Calculated properties

According to r²SCAN, H_i defect in amorphous In-Ga-Zn oxide, cation ratio In:Ga:Zn = 1:4:1 (q = -1, H–Ga = 1.57 Å, nearest O at 2.34 Å from H) (remark: a learned potential made the glass; this method's wavenumbers just missed their lab check) has a highest H vibrational frequency in the harmonic approximation of 1852 cm^-1 and a net atomic charge of H from Bader analysis of -0.41 e.
At the ωB97X-D3(BJ) level, the reactant complex of the gas-phase ligand exchange NbF5 + SiH2Cl2 → NbClF4 + SiH2ClF (singlet) shows an entropy change from the isolated reactants at 298 K and 1 bar of -146.0 J/(mol K) and a sum of Hirshfeld charges on the atoms of the first reactant of -0.15 e.
At the r2SCAN+rVV10 level, antipolar orthorhombic HfO2 (Pbca) with 12.5 cat.% La, 6.25 cat.% Ce and charge-compensating oxygen vacancies (3.12% of O sites) (σ = 0, single SQS configuration, Hf26La4Ce2O62) shows an effective coordination number of O of 3.2 and a mean bond length around O of 2.149 Å.
According to r2SCAN on r2SCAN+rVV10 geometries, reacted Hf(OiPr)4 (turned into C12H29HfO4 (with H from the slab, on O)) on SiO2(101) (α-cristobalite, single SiOH: 4.9 nm⁻²) (0.61 nm⁻² coverage) (remark: other products may be lower) has a vacuum-level shift upon adsorption (vs. the adsorbate-free surface) of -0.37 eV.
At the harmonic transition-state theory on RPBE//rev-vdW-DF2 level, the elementary step Al(CH3)* + * → Al* + CH3* on CoAl(110) (Al/Co termination) shows a log₁₀ of the forward rate constant k_f (s⁻¹) at 200 °C of -5.5, a log₁₀ of the forward rate constant k_f (s⁻¹) at 300 °C of -2.5, a log₁₀ of the forward rate constant k_f (s⁻¹) at 400 °C of -0.4 and a log10(k_rev/s⁻¹) at 300 °C, per site at unit coverages of 7.1.
According to GGA-PBEsol, the 180° domain wall on (100) in polar orthorhombic (Pca21) ZrO2 (with the tetragonal pattern kept and the polar layers in register, strained across the polar axis by 0% along a and -3% along b) (remark: not checked against measurements) has a σ_DW of 270 mJ/m², an areal energy barrier for the whole domain wall to move by one step, oxygen not leaving its cation tetrahedron of 78.6 mJ/m² and a cross-wall polarization change (O staying in its cation tetrahedron) of 121.6 μC/cm2.
At the r2SCAN+rVV10 with HSE06 band edges level, B in an interstitial position in In4AsP3 [P-43m, no. 215] (ordered phase of the alloy) (remark: a lower state may be missing; unreliable, as a larger cell changes the relaxation energy greatly) shows a lattice reorganization energy λ (e⁻ capture, initial q = +3) of 0.29 eV and an average phonon energy for electron capture in charge state +3 of 13 meV.
At the a mean-field microkinetic model on r2SCAN+rVV10//rev-vdW-DF2 (worse than guessing on published processes) level, thermal ALD of Ru on Ru(10-15) from alternating pulses of ruthenocene (RuCp2) and NH3 (doses: 10 Pa for 2 s then 100 Pa for 10 s, with 5 s purges) (remark: this model missed its lab check; every site acts as a step edge in the model; the precursor already loosens a ligand as it lands; the model has no sink for the precursor's carbon, so any that stays limits growth; no growth of Ru, with solid C favoured; that may be false, as this functional puts deposition too far uphill) shows a net growth per cycle (GPC) of Ru at 100 °C of 0.00 atoms/nm², a net growth per cycle (GPC) of Ru at 200 °C of 0.00 atoms/nm², a net growth per cycle (GPC) of Ru at 300 °C of 0.00 atoms/nm² and a net growth per cycle (GPC) of Ru at 400 °C of 0.00 atoms/nm².
At the r2SCAN-D4/SMD//B3LYP-D4 level, the reaction H2O2 + Zn(OH)(OIn(OH)2(H2O))(H2O)2 → In(OH)2(OOH)(H2O) + Zn(OH)2(H2O)2 in water (non-ionized species at 1 mol·L⁻¹ in pure water, solvent not modeled explicitly) (remark: checked against only a few measurements) shows a reaction free energy at 25 °C of 73.7 kJ mol⁻¹.
At the HSE06 level, Cu in an interstitial position in tetragonal lead(II) titanate (remark: a lower state may be missing; less sure for a partly filled d or f shell; a charge may not be stable; the host's gap is unsure; this method missed its lab check) shows an E(3+/2+) - E_VBM of 0.22 eV and an E_CBM - E(3+/2+) of 2.92 eV.
At the transition-state theory on rev-vdW-DF2//r2SCAN+rVV10 level, triethylaluminium adsorbed on a full inhibitor layer of aniline (bound by aniline → C6H6N* + ½ H2; 2.6 per nm²) on bare Mo(110) (1.54 nm² cell) (remark: not checked against measurements; with estimated vibrations) shows an E_a(molecular desorption, 250 °C) in the Arrhenius rate law of 0.97 eV, a base-10 logarithm of the rate constant for desorption of the intact molecule in s⁻¹ at 150 °C of 8.4, a base-10 logarithm of the rate constant for desorption of the intact molecule in s⁻¹ at 250 °C of 10.6 and a base-10 logarithm of the rate constant for desorption of the intact molecule in s⁻¹ at 350 °C of 12.1.
According to PBEsol on rescaled r2SCAN geometries, a free-standing (001) slab, 1.14 nm thick, of tantalum monophosphide [I41md, no. 109] (8 atomic layers thick, inequivalent surfaces, Ta termination on top, T = 300 K, current ∥ the more conductive in-plane ⟨100⟩ axis) (remark: not checked against measurements; functionals differ widely on its moments) has a ballistic conductance per unit width of 10.3 G₀/nm, a Sharvin conductance per unit area of 0.703 ×10¹⁵ S/m², a conductance per unit cross section relative to bulk in the ballistic limit of 13.8 and a fraction of bulk conductivity at the same constant scattering time of 8.84.
According to scalar-relativistic PBE0, an isolated pair of neutral Mn and Mo atoms (lowest electronic state found, classical scattering by the repulsive part of the potential, by centre-of-mass energy) (remark: not checked against measurements) has a diffusion cross section at 100 eV of 3.50 Å², a diffusion cross section at 300 eV of 2.31 Å², a diffusion cross section at 1000 eV of 1.34 Å² and a diffusion cross section at 3000 eV of 0.703 Å².
According to r2SCAN+rVV10//rev-vdW-DF2, HCl on Ni-terminated δ-Ni2Si(100), axes b < a < c (remark: the same calculation in rev-vdW-DF2 missed its lab check on binding energies; some starts fell apart, so it may be short-lived) has a harmonic Gibbs free energy of adsorption at 10 Pa and 200 °C of 0.39 eV, a harmonic Gibbs free energy of adsorption at 10 Pa and 300 °C of 0.59 eV and a harmonic Gibbs free energy of adsorption at 10 Pa and 400 °C of 0.78 eV.
According to r2SCAN on r2SCAN+rVV10 geometries, a surface Rh atom (bonded to 9 Rh, and to Al of the adsorbate; level with the adsorbate-free surface's top heavy atom) beside intact adsorbed AlCl3 on clean Rh(111) (1.01 nm⁻² coverage) (remark: at best metastable, as a reacted form is lower) has an initial-state Bader charge of Rh (no core hole) of -0.53 e and a final-state partial charge on Rh from Bader analysis, including the charge of the core hole of -0.56 e.
According to RPBE on rescaled rev-vdW-DF2 geometries, the MnP-type RhSi(011) slab in which one Rh atom 0.5 Å below the Si-terminated surface is replaced by Al (shortest axis b, longest axis c) (remark: the same calculation in rev-vdW-DF2 missed its lab check on pure metals) has a substitution energy of Al for Rh relative to bulk Al and bulk Rh of 1.56 eV and an impurity segregation energy, E(this site) − E(same site type 3.3 Å deep) of 0.13 eV.
At the r2SCAN + T-matrix and Boltzmann transport level, substitutional B on the As site in zinc-blende gallium monoarsenide (N_defect = 1e20 cm^-3, charge state -2, free-carrier scattering omitted) (remark: this method missed its lab check on dopants that give free carriers; the defect's scattering is probably a little low) shows an average phonon-defect relaxation rate 1/τ at 0.5 THz, force-constant change only of 0.0040 ns⁻¹, an average phonon-defect relaxation rate 1/τ at 1 THz, force-constant change only of 0.091 ns⁻¹, an average phonon-defect relaxation rate 1/τ at 1.5 THz, force-constant change only of 0.79 ns⁻¹, an average phonon-defect relaxation rate 1/τ at 2 THz, force-constant change only of 7.5 ns⁻¹, an average phonon-defect relaxation rate 1/τ at 3 THz, force-constant change only of 38 ns⁻¹ and an average phonon-defect relaxation rate 1/τ at 4 THz, force-constant change only of 2.8 ns⁻¹.
According to GGA-PBEsol, interstitial H in a stack of monoclinic HfO2(001) between TaC(001) electrodes (1.9 Å from the electrode's outer plane at interface 1, 7.5×10¹³ per cm²) (remark: one site in one model; only its sign was checked against measurements) has a shift of the metal/oxide barrier for electrons (positive toward higher effective work function) of 0.12 eV.
According to BEEF-vdW on rev-vdW-DF2 geometries, an ordered monolayer of the thiol C12H26S (R-SH → RS* + ½ H2, R = dodecyl) on pristine (100) face of TiN (coverage 3.74 molecules nm⁻², 1 per surface cell) (remark: not checked against measurements) has a grafting energy per molecule from the vapour onto the ungrafted surface (favourable when negative) of -1.36 eV and a bare-substrate work function of 3.15 eV.
At the r2SCAN+rVV10 level, the removal of one surface atom as SiH3(g) on H/Si(111), coverage 10.4 H nm⁻², adsorbed on the clean 2×2 adatom/rest-atom reconstruction (in-plane supercell area: 1.53 nm2) (remark: not checked against measurements; a rebuilt layer, which a real surface needn't reach; an upper bound) shows an energy of removal at the most favourable site found, using surface ligands where any are needed of 3.01 eV.
At the r2SCAN ΔSCF level, substitutional Hf on the Ga site in CuAu-type InGaAs2 (In and Ga in alternate (001) planes (the real alloy is mostly random), charge +1, atom: In with 4 As at 2.62 to 2.66 Å, 4.2 Å from the defect) (remark: such values missed their lab check, which had only other elements; one k-point can split like atoms by about 0.3 eV) shows an In 3d binding energy shift with respect to the pristine bulk of 0.26 eV, an In 3d initial-state CLS vs. defect-free bulk of 0.26 eV and a final-state contribution to the In 3d core-level shift relative to the perfect crystal of 0.00 eV.
According to BEEF-vdW on rev-vdW-DF2 geometries, an ordered monolayer of the thiol C12H23F3S (R-SH → RS* + H*, R = 12,12,12-trifluorododecyl, H* on a surface anion) on bare (101)-oriented anatase TiO2 substrate (coverage 3.88 molecules nm⁻², 3 per surface cell) (remark: not checked against measurements; protons moved, so the layer isn't quite the equation's product) has a grafting energy per molecule from the vapour onto the ungrafted surface (favourable when negative) of -1.28 eV.
According to r2SCAN-D4//ωB97X-D3(BJ), dissociative electron ionisation of an isolated ScF molecule into Sc⁺, neutral F and 2 outgoing electrons (remark: not checked against measurements; an electronic state is unsure) has a minimum energy thermochemically required for the reaction at 0 K of 12.66 eV.
According to scalar-relativistic ωB97M-V, the Si–Ga pair (neutral atoms, isolated) (b = 0 trajectory on the lowest electronic state found, as a function of relative translational energy) (remark: not checked against measurements) has a r_min at 1 eV of 1.774 Å, a r_min at 3 eV of 1.655 Å, a r_min at 10 eV of 1.442 Å, a r_min at 30 eV of 1.187 Å, a r_min at 100 eV of 0.903 Å and a r_min at 300 eV of 0.690 Å.
At the HSE06 level, a vacancy of C next to a vacancy of C in 4H-SiC [P63mc] (on the quasi-cubic site of C and the quasi-cubic site of C, net spin 1 μB at charge +1 and 0 μB at charge 0) shows a total mass-weighted distortion ΔQ (+1/0) of 1.23 amu^½ Å and a max. atomic displacement, +1/0 of 0.17 Å.
At the DD-PBE0 on HSE06 geometries level, substitutional Pt on the Ga site in indium gallium zinc oxide [P2/m, no. 10] (Ga and Zn ordered in rows, charge +2, spin 1/2, about C1 symmetry, nucleus: Ga with 5 O at 1.85 to 2.17 Å, 3.45 Å from the atom with the most spin) (remark: the isotropic part lacks core polarization) shows an isotropic hf interaction constant a of ⁶⁹Ga of 23.0 MHz and an anisotropic part (A∥ − a_iso)/2 of the ⁶⁹Ga hyperfine interaction of 7.14 MHz.
According to r2SCAN+rVV10, an O atom (bonded to H and C, and to W of the surface) of intact adsorbed EtCOOH on clean W(110) (0.88 nm⁻² coverage) has a d(O–H) of 0.97 Å, a d(O–C) of 1.47 Å, a d(O–W_surf) of 2.20 Å and a height z (z = 0 at the top heavy atom of the adsorbate-free surface) of 2.1 Å.
At the scalar-relativistic r2SCAN level, an isolated pair of neutral Mg and K atoms (lowest electronic state found, the interaction energy over the bare nuclei's repulsion) (remark: not checked against measurements) shows a Coulomb screening factor for atoms 0.125 Å apart of 0.435, a Coulomb screening factor for atoms 0.15 Å apart of 0.381, a Coulomb screening factor for atoms 0.2 Å apart of 0.294, a Coulomb screening factor for atoms 0.25 Å apart of 0.231, a Coulomb screening factor for atoms 0.3 Å apart of 0.187 and a Coulomb screening factor for atoms 0.35 Å apart of 0.157.
At the HSE06 on r2SCAN geometries level, an O atom (neighbours Ga at 1.82 Å (which has 3 O), Ga at 2.04 Å (5 O), In at 2.14 Å (5 O); 3.03 Å from the defect) at an O vacancy (charge +1; the missing O was bonded to 3 Ga; nearest metals Ga at 1.8 Å, Ga at 2.2 Å, Ga at 2.4 Å, Ga at 3.4 Å and Ga at 3.5 Å) in amorphous oxide of In and Ga in the atomic ratio 1:5 (remark: not checked against measurements; a learned potential made the glass; this form is never the stable one in HSE06) shows a ¹⁷O isotropic hyperfine coupling constant of -31.2 MHz, a ¹⁷O hyperfine principal value (smallest in magnitude) of -19.5 MHz, a ¹⁷O HFC tensor principal value of intermediate magnitude of -19.8 MHz and a ¹⁷O hyperfine coupling A_zz (largest-magnitude principal value) of -54.2 MHz.
According to r²SCAN, substitutional Pt on the vanadium site in vanadium disilicide [P6222, no. 180] (remark: not checked against measurements) has a ΔE_f relative to the most stable Pt site (V-rich limit set by E_f = 0 for a native defect) of 1.23 eV, a ΔE_f relative to the most stable Pt site (Si-rich limit set by E_f = 0 for a native defect) of 0.00 eV and a formation energy above that of the most favorable Pt site, for chemical potentials at the middle of their allowed range of 0.00 eV.
According to RPBE//rev-vdW-DF2, the elementary step Al(CH3CH(CH2)CH3)3Cl* → Al(CH3CH(CH2)CH3)3* + Cl* over the Al–Sc-terminated (111) surface of Al3Sc (remark: this method puts whole depositions too far uphill) has an energy change of the surface reaction, each species adsorbed on its own of -0.16 eV.
According to PBEsol on HSE06 geometries, a vacancy adjacent to O in an interstitial position in germanium-I (at the measured lattice, charge -1, spin 1/2, about Cs symmetry, nucleus: Ge with 4 Ge at 2.45 to 2.49 Å, 7.51 Å from the atom with the most spin) (remark: probably depends on the cell's size; sensitive to the k-mesh; the isotropic part lacks core polarization) has a ⁷³Ge Fermi contact hyperfine interaction of -11.2 MHz and a ⁷³Ge axial hyperfine parameter b (defined by A∥ = a + 2b) of -0.65 MHz.